Calculated properties

- BiSbSTeSe (space group Cm), +2% biaxial strain in the (100) plane: r²SCAN+D3(BJ) lowest zone-center optical phonon frequency (negative if imaginary) -45.68 1/cm
- LiCuAl2Te4 (lithium copper aluminum telluride) (space group I-4): optB88-vdW lowest zone-center optical phonon frequency (negative if imaginary) 48.69 1/cm
- CsZnBiBr6 (cesium zinc bismuth bromide) (space group P312): SOGGA lowest zone-center optical phonon frequency (negative if imaginary) 23.11 1/cm, average high-frequency dielectric constant 3.630, long-wavelength index of refraction (isotropic average) 1.905, optical anisotropy Δn (ne − no) -0.271
- SrZnP (strontium zinc phosphide) (space group C2/m): DFT (LDA) lowest zone-center optical phonon frequency (negative if imaginary) 110.7 1/cm
- Ba3SrNb2O9 (space group P-3m1): SevenNet-0+D3(BJ) (machine-learned potential) lowest zone-center optical phonon frequency (negative if imaginary) -92.98 1/cm
- HInS2 (space group R3m): PBEsol+D3(BJ) lowest zone-center optical phonon frequency (negative if imaginary) 181.2 1/cm
- In3AlAs2Sb2 (space group P3m1): DFT-PBEsol lowest zone-center optical phonon frequency (negative if imaginary) 25.93 1/cm
- Li2SrCaAs2 (lithium strontium calcium arsenide) (space group P-3m1): PET-MAD-S 1.6 (machine-learned potential) lowest zone-center optical phonon frequency (negative if imaginary) 95.96 1/cm
- Sn6S5Se (space group P-3m1): DFT-r2SCAN lowest zone-center optical phonon frequency (negative if imaginary) -69.27 1/cm
- Zr2Nb2CN (space group P2/m): DFT-PBEsol lowest zone-center optical phonon frequency (negative if imaginary) 148.2 1/cm, electron-phonon coupling constant λ 0.237, electronic MFP λe (T = 300 K) 8.709 nm
- Zr2AuB2 (zirconium gold boride) (space group Cmmm): DFT-PBEsol lowest zone-center optical phonon frequency (negative if imaginary) 100.5 1/cm, electron-phonon coupling constant λ 0.639, electronic MFP λe (T = 300 K) 5.048 nm
- Pt5Cu (space group Cmmm): DFT-r2SCAN lowest zone-center optical phonon frequency (negative if imaginary) 93.07 1/cm
- B19 MoIr (space group Pmma), -2% uniaxial strain parallel to [001]: MACE-MPA-0 (machine-learned potential) lowest zone-center optical phonon frequency (negative if imaginary) 104.4 1/cm
- Ag5Zn intermetallic (space group P-6m2): DFT-PBEsol lowest zone-center optical phonon frequency (negative if imaginary) 39.51 1/cm, basal-plane resistivity due to electron-phonon scattering at room temperature 3.310 μΩ-cm, phonon-limited resistivity along the c axis at room temperature 3.046 μΩ-cm, electron-phonon coupling constant λ 0.210, electronic MFP λe (T = 300 K) 31.41 nm
- K2Li2SnTe4 (potassium lithium tin telluride) (space group Fmm2), (001) in-plane biaxial strain of +3.6%: DFT-PBEsol lowest zone-center optical phonon frequency (negative if imaginary) 41.11 1/cm
- ScZnAlO4 (scandium zinc aluminum oxide) (space group R3m), -2.4% uniaxial strain parallel to [0001]: DFT-PBEsol lowest zone-center optical phonon frequency (negative if imaginary) 109.8 1/cm, lattice thermal conductivity (κxx + κyy + κzz)/3 at room temperature 15.01 W/m-K, κL perpendicular to c at room temperature 17.71 W/m-K, phonon thermal conductivity along the c-axis at room temperature 9.620 W/m-K, mean phonon thermal conductivity κph at room temperature, excluding phonon-isotope scattering 15.26 W/m-K
- WC-type TaC (space group P-6m2): DFT-PBEsol lowest zone-center optical phonon frequency (negative if imaginary) 506.6 1/cm
- SnSi4 (tin silicide) (space group Imm2): DFT-r2SCAN lowest zone-center optical phonon frequency (negative if imaginary) 69.99 1/cm, lattice thermal conductivity (κxx + κyy + κzz)/3 at room temperature 41.30 W/m-K, mean phonon thermal conductivity κph at room temperature, excluding phonon-isotope scattering 44.75 W/m-K
- LaFeCoP2 (space group I-4m2): DFT-HSE06 lowest zone-center optical phonon frequency (negative if imaginary) 128.5 1/cm
- CaLi2SiSTe3 (space group Cm): PET-OMat-S (machine-learned potential) lowest zone-center optical phonon frequency (negative if imaginary) 59.02 1/cm
- CuSnAsTe (space group R3m): DFT-PBEsol lowest zone-center optical phonon frequency (negative if imaginary) 37.53 1/cm
- In4BNP4 (space group R3m): DFT-r2SCAN lowest zone-center optical phonon frequency (negative if imaginary) 39.59 1/cm
- B20 PtAl (space group P213), -1.6% biaxial strain in the (111) plane: DFT-r2SCAN lowest zone-center optical phonon frequency (negative if imaginary) 102.2 1/cm
- CsRbGeCl4 (space group I4mm), +2% uniaxial strain parallel to [110]: PET-MAD-S 1.6 (machine-learned potential) lowest zone-center optical phonon frequency (negative if imaginary) -115.9 1/cm
- BaCuF4 (barium copper fluoride) (space group P4/mbm): DFT-PBEsol lowest zone-center optical phonon frequency (negative if imaginary) 27.41 1/cm
- BaAg2Al (space group R-3m): PET-MAD-S 1.6 (machine-learned potential) lowest zone-center optical phonon frequency (negative if imaginary) 61.02 1/cm
- MgTiAg4 intermetallic (space group Cmmm): DFT-r2SCAN lowest zone-center optical phonon frequency (negative if imaginary) 26.58 1/cm
- dimanganese nitride (Mn2N) (space group P63/mmc), (0001) in-plane biaxial strain of +1.2%: DFT-PBEsol lowest zone-center optical phonon frequency (negative if imaginary) 168.2 1/cm
- Ga4TeSeS2 (space group Cm), +2% (100) biaxial strain, out-of-plane dimension fixed: PET-OMAD-S+D3(BJ) (machine-learned potential) lowest zone-center optical phonon frequency (negative if imaginary) 55.38 1/cm
- Rh2Co3Ni intermetallic (space group C2/m), +1% uniaxial strain parallel to [001]: DFT-PBEsol lowest zone-center optical phonon frequency (negative if imaginary) 130.6 1/cm
- LaNiO4 (lanthanum nickel oxide) (space group P-1), -1% uniaxial strain parallel to [001]: PET-OMat-S (machine-learned potential) lowest zone-center optical phonon frequency (negative if imaginary) 94.65 1/cm
- Rb2AuBr (rubidium gold bromide) (space group Fm-3m): vdW-DF-cx lowest zone-center optical phonon frequency (negative if imaginary) 61.74 1/cm